Calculated properties

gaseous BH(NMe3) (name: hydrido(trimethylamine)boron) was studied in ωB97X-D3(BJ) (remark: a ground state's spin is unsure), where its Hirshfeld charge on the B atom equals -0.27 e, its Hirshfeld charge on the lone H on the central B equals -0.11 e and its Hirshfeld charge on the trimethylamine ligand equals 0.38 e. gaseous BI2⁺ (singlet, cation of: boron diiodide) was studied in ωB97X-D3(BJ), where its Hirshfeld charge on the B atom equals 0.20 e and its Hirshfeld charge on each I atom equals 0.40 e. Within ωB97X-D3(BJ), gaseous BF2Cl⁻ (doublet, anion of: chlorodifluoroborane) (remark: the ion is at best metastable) is found to have a Hirshfeld charge on the B atom of -0.10 e, a Hirshfeld charge on each F atom of -0.27 e, a Hirshfeld charge on the Cl atom of -0.36 e, a Hirshfeld spin population on the B atom of 0.73, a Hirshfeld spin population on each F atom of 0.07 and a Hirshfeld spin population on the Cl atom of 0.12. Within ωB97X-D3(BJ), gaseous B(vinyl)3 (name: trivinylborane) is found to have a Hirshfeld charge on the B atom of 0.16 e and a Hirshfeld charge on each vinyl ligand of -0.05 e.